First-principles data

gaseous tricarbonyl(nitrosyl)cobalt (Co(CO)3(NO)), O atom (bonded to N), isolated molecule / RPBE ΔSCF on r2SCAN+rVV10 geometries / O 1s binding energy (referenced to the vacuum level, calibrated to one measured line): 540.12 eV / O 1s XPS peak shift in binding energy, referenced to O with 2 bonded H neighbours in H2O vapour: 0.22 eV